Simulation summary

Crystal  Case  Method  Shortest bond length Cu-Cu [Å]  Longest bond length Cu-Cu [Å]  Bond length Cu-I (to the adsorbate) [Å]  Bond length Cu-Zr (to the adsorbate) [Å]
bare Cu(111) slab  surface Cu atom (bonded to 9 Cu, and to I and Zr of the adsorbate; 0.1 Å above the adsorbate-free surface's top heavy atom; one of 2 alike) beside intact adsorbed ZrI4, coverage 1.14 per nm²  r2SCAN+rVV10  2.51  2.62  2.70  3.23